First-principles data

Calculations on a two-dimensional crystal of Ga2SeS (#156) (2L) with PBE+D3(BJ) yield an energy of cleavage of 0.32 J/m^2.
Calculations on a sheet of MnBi2Te4 (R-3m) (1 layer) with PET-OMat-S+D3(BJ) (machine-learned potential) yield an energy of cleavage of 0.41 J/m^2.
With PBE+D4, we obtain for a two-dimensional crystal of In6TeSe2S3 (#8) (2L) (remark: doubtful: it includes the strain energy of another functional's geometry) an energy of cleavage of 0.30 J/m^2.
Calculations on a sheet of Janus SnSSe (P3m1) (5 layers) with PBE+D3(BJ) yield an energy of cleavage of 0.38 J/m^2.
With MACE-MPA-0+D3(BJ) (machine-learned potential), we obtain for a two-dimensional crystal of In4Se3S (#8) (1L) an energy of cleavage of 0.28 J/m^2.
With PBEsol+D3(BJ), we obtain for a two-dimensional crystal of H4MgCdO4 (#12) (2L) an energy of cleavage of 1.05 J/m^2.
Calculations on a two-dimensional crystal of 1T-TiSe2 (5L) with PBE+D3(BJ) yield an energy of cleavage of 0.62 J/m^2.
With rev-vdW-DF2, we obtain for a two-dimensional crystal of Ge4SSeTe2 (#6) (1L) (remark: doubtful) an energy of cleavage of 0.45 J/m^2.
With PET-OMat-S+D3(BJ) (machine-learned potential), we obtain for a two-dimensional crystal of Bi2MnSe2Te2 (#160) (1L) an energy of cleavage of 0.38 J/m^2.
Calculations on a two-dimensional crystal of 24H-CdI2 (#156) (3L) with CHGNet 0.3.0+D3(BJ) (machine-learned potential) yield an energy of cleavage of 0.22 J/m^2.
Calculations on a two-dimensional crystal of Sc4COCl4 (#10) (2L) with PBE+D3(BJ) yield an energy of cleavage of 0.31 J/m^2.
With PBE+D3(BJ), we obtain for a two-dimensional crystal of SnHfS2Se2 (#10) (2L) an energy of cleavage of 0.37 J/m^2.
With vdW-DF, we obtain for a sheet of WS2 (P63/mmc) (3 layers) an energy of cleavage of 0.32 J/m^2.
Calculations on a sheet of β-HfNBr (R-3m) (3 layers) with DFT-LDA yield an energy of cleavage of 0.15 J/m^2.
Calculations on a two-dimensional crystal of 2H-WSSe (1L) with MACE-MPA-0+D3(BJ) (machine-learned potential) yield an energy of cleavage of 0.52 J/m^2.
Calculations on a sheet of TiS2 (P-3m1) (3 layers) with PBE+D3(BJ) yield an energy of cleavage of 0.57 J/m^2.